DLPNO-CCSD(T)/CBS//B3LYP-D4 plus ωB97M-V/SMD solvation run on the aqueous reaction NH2OH + SiH2(SiH3)2 → SiH2(ONH2)(SiH3) + SiH4, undissociated molecules at 1 mol/L in pure water, no explicit solvent (remark: checked against only a few measurements) finished: change in Gibbs energy on reaction at 25 °C = -59.5 kJ/mol